Simulation summary

Within DFT-r2SCAN, CsAuO2 (C2/m) is found to have a calculated smallest direct gap of 1.460 eV.

La₂MgCa (#225) was studied in BLYP (remark: without LO-TO splitting), where its highest zone-center phonon equals 164 cm-1.

V₆CO₂ (#162) (at the lattice parameters of Ti₆CO₂) was studied in DFT-HSE06, where its density of states within about 0.2 eV of the Fermi level equals 0.623 states/eV per atom.

ZnAgYCa (#216) was studied in PET-MAD-S 1.6 (machine-learned potential), where its bulk modulus equals 51 GPa.